DFT results

According to r²SCAN+rVV10, MoZrAlS₅ (space group R3m, No. 160) (remark: the magnetic order is undecided) has a spin polarization ratio at the Fermi energy (absolute value) of 43 %. At the r²SCAN level, DyFeO₃ (dysprosium ferrite) (space group R3c, No. 161) (remark: 4f moments left out) shows a total magnetic moment per atom of 0.00 μ_B/atom. According to r²SCAN, ordered In₀.₂₅Al₀.₇₅As (space group P-43m, No. 215) has a G of 40 GPa and a Young's modulus of elasticity of 101 GPa. At the r²SCAN+U level, the (2-1-13) facet of Mn₂O₃ (dimanganese trioxide) (space group R-3, No. 148) (remark: perhaps lowered by a distortion) shows a surface energy σ of 1.08 J/m^2. At the r²SCAN level, ZnLaO₂ (space group P4/mmm, No. 123) shows an E_f of -2.38 eV per atom. At the PBEsol+DMFT at 600 K with a fixed double counting level, PtFeSi₂ (space group Pmn2₁, No. 31) (double counting: fixed, bands: pbesol, kelvin: 600) shows a percentage of magnetic-ion-derived states at the poorer edge of the DMFT gap E_g, reported as 0 if E_g is zero or set by a wide band of 0.00 %. According to r²SCAN+rVV10, LaPdCu2 (space group Pnma) has a crystal density of 8.43 g/cc, a decomposition energy (negative if stable) of 79 meV atom⁻¹, a crystal binding energy relative to isolated atoms of 4.59 eV per atom and a density of states at the Fermi level of 0.61 per eV per atom. According to r²SCAN, Mg2Al2O5 (space group R-3m) has a total magnetic moment per atom of 0.00 μ_B/atom.